r²SCAN+rVV10 shifted to the HSE06 gap predicts that NaTlPu2Cl8 in P2/m has a direct-transition absorption onset at α = 1 × 10⁴ cm⁻¹ of 4.69 eV, a computed absorption threshold measured from the band-gap energy of 1.32 eV, a direct-transition absorption onset at α = 10 × 10⁴ cm⁻¹ of 5.89 eV, a direct optical absorption coefficient α at λ = 589 nm of 0.00 per μm and a η_max of an ideal 0.5 μm thick solar cell (direct transitions only) of 0.2 %.

r²SCAN + spin-orbit coupling predicts that Cd3In2S6 in R3 has a valence-band spin splitting of 14 meV and a spin-splitting energy ΔE (CB) of 0.00 meV.

DFT-r2SCAN gives Sr6AgIn5 in Cmmm a computed band gap of 0.00 eV.

DFT-r2SCAN gives Sr2Rh3Ga in R-3m an EFG Vzz (Ga) of -7.81 ×10²¹ V/m², an asymmetry parameter η of the Ga EFG tensor of 0.00, a magnitude of CQ(Ga) of 32.3 MHz and a highest nuclear quadrupole resonance frequency of gallium of 16.1 MHz.